Calculated properties

When n-type carriers in Al4CdSb4S (R3m) is calculated with r²SCAN with spin–orbit coupling (remark: The undoped crystal's own electrons and holes change the coefficient by 10 μV/K or more up to 10¹⁸ per cm³ at 900 K, and the second set's often at heavier doping and lower temperature too. Those values hang on the gap, and on giving electrons and holes the same relaxation time. r2SCAN usually makes a gap too narrow. HSE06 gives these bands a gap of 1.14 eV), the Seebeck coefficient S at T = 900 K and doping concentration 1e+18 cm⁻³ is -434 μV K⁻¹, the Seebeck coefficient S at T = 900 K and doping concentration 1e+19 cm⁻³ is -256 μV K⁻¹ and the Seebeck coefficient S at T = 900 K and doping concentration 1e+20 cm⁻³ is -117 μV K⁻¹.
We ran r²SCAN with spin–orbit coupling on n-type carriers in AlCuTeSe (Cc) and found that its Seebeck coefficient S at T = 900 K and doping concentration 1e+18 cm⁻³ is -444 μV K⁻¹, its Seebeck coefficient S at T = 900 K and doping concentration 1e+19 cm⁻³ is -265 μV K⁻¹ and its Seebeck coefficient S at T = 900 K and doping concentration 1e+20 cm⁻³ is -178 μV K⁻¹.
We ran r²SCAN with spin–orbit coupling on p-type carriers in AuLaSrO3 (Cmcm) and found that its Seebeck coefficient S at T = 900 K and doping concentration 1e+18 cm⁻³ is 796 μV K⁻¹, its Seebeck coefficient S at T = 900 K and doping concentration 1e+19 cm⁻³ is 597 μV K⁻¹, its Seebeck coefficient S at T = 900 K and doping concentration 1e+20 cm⁻³ is 399 μV K⁻¹ and its Seebeck coefficient S at T = 900 K and doping concentration 1e+21 cm⁻³ is 204 μV K⁻¹.
When FeNaF3 (Cmcm) is calculated with r²SCAN+U, the specific heat c_v at 298 K is 0.812 J g⁻¹ K⁻¹.
When Ti4V2O9 (Cc) is calculated with r²SCAN+U, the highest phonon frequency ω_max is 678 cm^-1, the maximum longitudinal phonon frequency at the Gamma point is 677 cm^-1, the average phonon wavenumber is 370 cm^-1, the Debye characteristic temperature from the first moment of the phonon spectrum is 710 K, the largest gap in the phonon spectrum is 0 cm^-1 and the vibrational zero-point energy is 68.8 meV per atom.
We ran r²SCAN with spin–orbit coupling on p-type carriers in HfCu4Te4 (I-42m) (remark: The undoped crystal's own electrons and holes change the coefficient by 10 μV/K or more up to 10¹⁸ per cm³ at 900 K, and the second set's often at heavier doping and lower temperature too. Those values hang on the gap, and on giving electrons and holes the same relaxation time. r2SCAN usually makes a gap too narrow. HSE06 gives these bands a gap of 1.88 eV) and found that its Seebeck coefficient S at room temperature and doping concentration 1e+18 cm⁻³ is 500 μV K⁻¹, its Seebeck coefficient S at room temperature and doping concentration 1e+19 cm⁻³ is 310 μV K⁻¹, its Seebeck coefficient S at room temperature and doping concentration 1e+20 cm⁻³ is 160 μV K⁻¹ and its Seebeck coefficient S at room temperature and doping concentration 1e+21 cm⁻³ is 69 μV K⁻¹.
We ran r²SCAN+U on NiIrF6 (P-31c) and found that its average frequency weighted by the Ni partial VDOS is 225 cm^-1, its average frequency weighted by the Ir partial VDOS is 196 cm^-1 and its average frequency weighted by the F partial VDOS is 332 cm^-1.
We ran r²SCAN+rVV10 on ZrBa2Se2S2 (I4/mmm) (for T = 300 K) and found that its v_median of heat carriers along the axis of largest κ is 2.7 km s⁻¹ and its median relaxation time of heat-carrying phonons along the highest-κ direction is 1.5 ps.
We ran r²SCAN+U on FeScTeO6 (P42nm) (at 300 K) and found that its lattice thermal conductivity along the a axis within a single 100 nm grain is 8.6 W/m·K, its phonon thermal conductivity in the b direction inside one 100 nm grain is 8.6 W/m·K and its lattice thermal conductivity κ_L of an individual 100 nm crystallite along the c axis is 8.0 W/m·K.
When B2SO6 (Ibam) (for T = 600 K) is calculated with r²SCAN, the lattice thermal conductivity κ_L is 4.6 W/m·K, the lattice thermal conductivity κ_pure of isotopically pure material is 4.6 W/m·K, the lattice thermal conductivity at a grain size of 100 nm is 4.2 W/m·K, the phononic thermal diffusivity is 1.3 mm²/s, the heat capacity at constant volume (C_v) is 3.44 MJ/(m³ K) and the heat-capacity-weighted anharmonic linewidth (% of frequency) is 7.8.
When FeBiSbO6 (P312) is calculated with r²SCAN+U, the net magnetization is 0.47 Bohr magnetons per atom.
We ran r²SCAN+rVV10 on ordered CdTe0.2S0.8 (I-4m2) (for T = 300 K) and found that its 100 × F_cubic/F_harmonic at classical thermal displacements is 24, its four-phonon share of heat-carrying phonon scattering in per cent is 28 and its percentage contribution of tunneling to thermal conductivity is 3.
We ran HSE06 with spin–orbit coupling on p-type carriers in PtZrGe (Pnma) and found that its Seebeck coefficient S at T = 900 K and doping concentration 1e+18 cm⁻³ is -24 μV K⁻¹, its Seebeck coefficient S at T = 900 K and doping concentration 1e+19 cm⁻³ is -22 μV K⁻¹, its Seebeck coefficient S at T = 900 K and doping concentration 1e+20 cm⁻³ is -9 μV K⁻¹ and its Seebeck coefficient S at T = 900 K and doping concentration 1e+21 cm⁻³ is 69 μV K⁻¹.
We ran PBEsol+U on RhCa4O6 (R-3c) and found that its electronic dielectric constant is 7.66, its ionic permittivity is 11.9, its n is 2.77, its birefringence δ is 0.316, its reflectivity below the band gap is 0.220 and its electronic polarisability is 22.4 Å³ per formula unit.
We ran r²SCAN with spin–orbit coupling on CdCuAgGeSe4 (I-4) (remark: The undoped crystal's own electrons and holes change the coefficient by 10 μV/K or more up to 10¹⁸ per cm³ at 300 K, up to 10¹⁹ at 600 K and up to 10²⁰ at 900 K, and the second set's often at heavier doping and lower temperature too. Those values, of which some even have their sign reversed, hang on the gap, and on giving electrons and holes the same relaxation time. r2SCAN usually makes a gap too narrow. HSE06 gives these bands a gap of 0.76 eV) and found that its undoped a-axis Seebeck coefficient at room temperature is -175 μV K⁻¹, its undoped a-axis Seebeck coefficient at 600 K is -101 μV K⁻¹, its undoped a-axis Seebeck coefficient at 900 K is -78 μV K⁻¹, its S_c (undoped, 300 K) is -180 μV K⁻¹, its S_c (undoped, 600 K) is -108 μV K⁻¹ and its S_c (undoped, 900 K) is -86 μV K⁻¹.
We ran r²SCAN on VCu3Te3Se (R3m) (remark: signs depend on the cell's orientation) and found that its second-order nonlinear coefficient d22 is 28.8 pm/V, its second-order nonlinear coefficient d31 is 6.08 pm/V and its second-order nonlinear coefficient d33 is 4.79 pm/V.